Simulation summary

crystal & space group & method & atomic volume [Å³/atom] \\
\hline
InGa3Al2N6 & P3m1 & PBE & 12.1 \\